DFT results

r²SCAN run on barium zinc hafnium oxide (Ba7Zn6Hf4O21) [F-43m] finished: formation energy per atom = -2.82 eV/atom
r²SCAN, with independent particles run on SrPt3O4 [Pm-3n] finished: extinction coefficient k of the film at 365 nm = 1.69, film RI at 365 nm = 2.44
r²SCAN, from the optical spectrum run on NaLi3Cu2Sn2 [I-42d] finished: conduction-electron plasma energy = 5.93 eV
r²SCAN+U run on CsFeF6 [R-3] finished: atomic volume = 16.6 Å^3/atom
r²SCAN run on LuBiS3 [Pnma] finished: atomic volume = 24.2 Å^3/atom
r²SCAN run on gallium aluminum boride (GaAl4B6) [R-3m], spin-orbit: if heavy finished: phonon-limited resistivity at room temperature along the most conductive direction (r2SCAN, with any spin-orbit correction) = 6.45 micro-ohm cm, ρ_max/ρ_min over directions (r2SCAN, SOC-corrected where applicable) = 1.97, r2SCAN Ziman electron-phonon resistivity at 77 K, SOC-corrected where applicable = 0.90 micro-ohm cm, relative increase in electron-phonon resistivity with temperature at room temperature in r²SCAN (spin-orbit correction included, if any) = 0.430 % per K, r2SCAN Drude scattering time τ of electrons at room temperature, including any SOC correction = 8.3 fs, ħω_p (r2SCAN, incl. any SOC correction) = 8.74 eV
r²SCAN run on Sr2Nd4Y2Bi4O6Te [I4/mmm] finished: spectral width of the transparent region above the lowest plasmon frequency = 0.61 eV, width of the energy window where the principal components of Re ε differ in sign = 1.70 eV, C* = 38, lightness L* = 49, a* (CIE 1976 L*a*b*) = 36, b* (yellowness/blueness) = -11
HSE run on strontium cadmium oxide (Sr3Cd2O5) [R-3m] finished: computed band gap E_g = 3.39 eV
r²SCAN run on lithium silver indium telluride (LiAgIn2Te4) [I-42m], temperature: 300 finished: phonon thermal conductivity along the c axis at room temperature from r2SCAN Boltzmann transport calculations = 2.03 W/mK
r²SCAN+rVV10 run on indium gallium nitride (InGa2N3) [Cc] finished: total magnetic moment per atom = 0.00 Bohr magnetons per atom
r²SCAN run on lithium nickel titanium oxide (Li3Ni7TiO11) [Cm] finished: atomic volume = 8.8 Å^3/atom
r²SCAN run on Fe2Si3 [P-4c2] finished: max. atomic moment = 0.56 μB, μ_0M = 0.00 T
r²SCAN run on cesium mercury cadmium bromide (Cs2HgCdBr6) [Fm-3m], (210) facet finished: surface energy = 0.09 J/m²
r²SCAN run on Co8Pt intermetallic [I4/mmm] finished: total magnetic moment per atom = 1.72 Bohr magnetons per atom
r²SCAN run on rubidium barium antimonide (RbBaSb) [F-43m] finished: formation energy per atom = -0.73 eV/atom
r²SCAN run on ThB12 (thorium dodecaboride) [Fm-3m], (110) facet finished: surface energy = 2.65 J/m²
r²SCAN run on CuAl2-type dimanganese boride finished: shear modulus G = 175 GPa, tensile modulus = 414 GPa
HSE run on cadmium gold tin oxide (CdAu2SnO4) [P2/m] finished: computed band gap E_g = 0.85 eV
the RPA on the rivals' mixture (on r²SCAN's orbitals) run on LaO(O2) [Cmcm] finished: RPA energy relative to competing phases = 116 meV per atom
r²SCAN, harmonic run on CsInSi7Te12 [P1] finished: min ω_opt(Γ) (r2SCAN, < 0 if imaginary) = 17 cm^-1, highest optical phonon frequency at the Gamma point calculated with r2SCAN without LO/TO splitting = 492 cm^-1, lowest r2SCAN vibrational frequency among modes that double the unit cell (negative for an imaginary mode) = 11 cm^-1, most negative vibrational frequency with the r2SCAN meta-GGA (0 if all frequencies are real) = 0 cm^-1, ω_max (r2SCAN) = 492 cm^-1, mean phonon wavenumber at the r²SCAN level = 169 cm^-1
r²SCAN+rVV10 with independent particles and HSE06's gap, at 589 nm run on tin niobium oxide (SnNbO4) [Cm] finished: birefringence Δn at 589 nm for a photon energy below the direct gap = 0.029, real part of the refractive index at 589 nm (provided the direct gap exceeds the photon energy) = 2.51
r²SCAN with independent particles and HSE06's gap, at long wavelengths run on PtGaIrSiS2 [P21], gap: own, wavelength: 248, thickness: 500 finished: zero-frequency IPA refractive index n(0) = 3.67, zero-frequency birefringence at the independent-particle level = 0.210
r²SCAN run on manganese cobalt boride (MnCoB2) [Pmn21] finished: formation energy per atom = -0.34 eV/atom
r²SCAN run on Mg4PdAu3 intermetallic [Im-3m] finished: computed band gap E_g = 0.00 eV
isotropic Eliashberg theory in r²SCAN run on Heusler LuNi2Sn [Fm-3m] finished: superconducting T_c within the isotropic approximation to Eliashberg theory = 1.5 K
r²SCAN run on lithium ruthenium nitride (LiRu7N) [Cmc21] finished: computed band gap E_g = 0.00 eV
r²SCAN run on cesium oxide (Cs8O) [I4/m], (231) facet finished: E_vac − E_F = 1.76 eV
r²SCAN run on Li3Mg4Ti2Nb3Ag6Sn2(001) surface [P4/mmm] finished: surface energy = 0.82 J/m²
r²SCAN, from the Fermi surface run on AlB2-type molybdenum diboride finished: mean intraband plasma frequency = 8.46 eV
strained cells' levels (r²SCAN, without spin-orbit coupling) run on copper tantalum niobium telluride (Cu6TaNbTe8) [F-43m], temperature: 900, bands: hse06, carriers: electrons, doping: 19 finished: conduction-band deformation potential = 1.8 eV
r²SCAN+U run on CoGa(BO3)2 [R-3] finished: computed direct band gap = 2.89 eV, computed E_gap with SO coupling = 2.83 eV
r²SCAN+rVV10 run on MgAlSbTe [Pmn21] finished: shear modulus G = 20 GPa, tensile modulus = 53 GPa